First-principles data

Ru6 Ta1 Ti1 (space group P4/mmm), neutral C interstitial, calculated in a cell of 32 atoms; AM05; electronic density of states near the Fermi level (within about 0.4 eV): 1.023 states/eV per atom
Cl6 La1 Na3(11-20) surface (space group R-3), 10.5 Å thick film; PBEsol; ionization potential (IP): 6.9 eV
Se1 Zn1 (space group Cm), Mg dopant on a Zn site (site 3 of 6), site fraction 1/18; HSE06; calculated maximum gap around the Fermi energy: 2.490 eV; calculated energy separation between the highest filled and lowest empty states: 2.490 eV; vs measured: undoped Se1 Zn1 (zincblende, F-43m): band gap 2.82 eV (direct)
Au4 In1 Sn3 Sr2 (space group P-4m2), Mg dopant on an In site, site fraction 1/4; HSE06; energy of substitution: -0.4 eV
Ag1 Ca2 Ge3 Zn4 (space group P-4m2), neutral vacancy on the Ge sublattice (4-fold site), 30-atom host supercell, chemical potentials taken from the elemental phases; LDA (remark: doubtful: it includes the strain energy of another functional's geometry); formation energy: 2.1 eV
Ag1 In2 Na1 Te4 (space group I-42m); PBEsol; V/N: 35 Å^3/atom
Ba1 Ir1 O6 Sc1(11-20) surface (space group P312), 10.6 Å thick film; r2SCAN+rVV10; magnetization M: 0.1 Bohr magnetons per atom
C1 N3 Ta4(11-20) surface (space group P-6m2), 7.4 Å thick film; r2SCAN+SOC; vacuum work function: 4.6 eV
Pd1 Te1 (space group R-3m), As dopant on a Te site, site fraction 1/14; HSE06; electronic density of states near the Fermi level (within about 0.4 eV): 0.407 states/eV per atom
MgNbCo2, (110) film, about 11 Å thick; r²SCAN; electronic density of states near the Fermi level (within about 0.2 eV): 0.622 states/eV per atom; spin polarization near the Fermi level: 25.38 %; largest on-site spin moment: 1.313 Bohr magnetons
Fe1 Ni2 Pt2 (space group R3m); EAM (force field) (remark: without LO-TO splitting); highest Γ-point phonon frequency: 277 cm^-1
SnTeS4, neutral Sn vacancy in a sheet, 36-atom cell, from the pure elements; PET-OMAD-S (machine-learned potential) (remark: doubtful); formation energy: 5.2 eV
Al4 As5 In4 P3 (space group Cm), Mg dopant on an In site (site 2 of 4), site fraction 1/8; SevenNet-l3i5 (machine-learned potential); energy of substitution: -0.7 eV
CrB-type ZrSi, Zn dopant on a Si site, site fraction 1/12; SevenNet-l3i5 (machine-learned potential); energy of substitution: 0.9 eV
Fe4 Ga4 Y3 (space group I-43m); PET-OMat-S (machine-learned potential) (remark: without LO-TO splitting); highest Γ-point phonon frequency: 337 cm^-1
Al3 Ge2 O14 Sb1 Sr3 (space group P321), Ag dopant on a Sr site, site fraction 1/6; PBEsol; total spin magnetic moment of the cell: 1 Bohr magnetons; largest on-site spin moment: 0.373 Bohr magnetons
Br1 Cl2 Tl1 (space group Cm); r2SCAN+D3(BJ); V/N: 30 Å^3/atom
Ac1 As1 O1 Zn1(100) surface (space group P4/nmm), 6.2 Å thick film; HSE06; surface energy σ: 0.9 J/m²
As2 Mo9 Nb3 S6 Se16 (space group Cm), well-separated dopants; HSE06+D3(BJ) (remark: doubtful: it includes the strain energy of another functional's geometry); energy change ΔE on forming the pair from isolated defects: -0.044 eV
La2 Ni2 Zn1(100) surface (space group Immm), 8.6 Å thick film; r²SCAN; vacuum work function: 2.9 eV
In2SnTeO8 (space group Cmmm), (010) surface, 3.5 Å film; HSE06; conduction band minimum below the vacuum level: 5.0 eV
Fr1 Li3 S2 (space group P-3m1); PET-MAD-S 1.6 (machine-learned potential) (remark: doubtful: it relaxed to a cell whose proportions differ from the given one's by over 8%); V/N: 33 Å^3/atom
Ca1 La2 N4 Th1 (space group I4/mmm), Ce dopant on a Th site, site fraction 1/4; DSH; calculated maximum gap around the Fermi energy: 1.277 eV; calculated energy separation between the highest filled and lowest empty states: 1.277 eV
Ca2 In2 S5 (space group P-3m1); HSE06+D3; calculated direct gap E$_g$,dir: 1.714 eV; hole eff. mass (directional harmonic avg.): 0.723 m_0
vacancy-ordered double perovskite Rb$_2$TeI$_6$ (space group P4/mnc), neutral antisite I on the Te sublattice, calculated in a cell of 36 atoms; LDA; calculated energy separation between the highest filled and lowest empty states: 0.140 eV
SrRuCuO5 (space group C2/c); r2SCAN+SOC; electronic density of states near the Fermi level (within about 0.4 eV): 0.648 states/eV per atom
Ba1 Ge3 Sr1 (space group Cmcm); PET-OMAD-S (machine-learned potential); bulk elastic modulus: 40 GPa
Ag4 Ba3 Mg4 Sr1 (space group Amm2); PBEsol; formation energy: -0.2 eV per atom
Ba1 Cd1 O1 S1(11-20) surface (space group P6$_3$mc), 8.3 Å thick film; r²SCAN; calculated direct gap E$_g$,dir: 2.529 eV
Ge1 Pt8(100) surface (space group I4/mmm), 4.1 Å thick film; r²SCAN; electronic density of states near the Fermi level (within about 0.2 eV): 1.916 states/eV per atom
Ba2CoN2 (space group C2/m), (010) surface, 11.2 Å film; r²SCAN (remark: doubtful: the cells may be in different spin or electronic states, so their differences needn't come from the stated change); electronic density of states near the Fermi level (within about 0.2 eV): 0.375 states/eV per atom; spin polarization near the Fermi level: -40.16 %; largest on-site spin moment: 1.118 Bohr magnetons
Ba2 Ca7 (space group P-31m); rSCAN (remark: doubtful: it includes the strain energy of another functional's geometry); formation energy: 0.0 eV per atom